Calculated properties

## Y10Mn13C18 in I-43m
r²SCAN results
vibrational Helmholtz energy A_vib at 50 K: 68 meV per atom
vibrational Helmholtz energy A_vib at 100 K: 67 meV per atom
vibrational Helmholtz energy A_vib at 200 K: 58 meV per atom
vibrational Helmholtz energy A_vib at 298 K: 42 meV per atom
vibrational Helmholtz energy A_vib at 600 K: -43 meV per atom
vibrational Helmholtz energy A_vib at 1000 K: -210 meV per atom